Calculated properties

InGaZnO$_{4}$ in a low-density amorphous state at 5.24 g/cm³, O atom (bonded to 2 In, 1 Ga and 1 Zn; 2.87 Å from the defect) at interstitial H (charge -1; as H on metal; nearest metals Zn at 1.8 Å, In at 1.9 Å, Zn at 2.7 Å, Ga at 2.7 Å and In at 2.8 Å) / r²SCAN (remark: such values missed their lab check; a learned potential made the glass; usually not the lowest form at this charge; includes a lasting rearrangement of the glass) / ¹⁷O quadrupolar coupling constant C_Q 2.51 MHz / quadrupolar asymmetry parameter η$_{Q}$ 0.60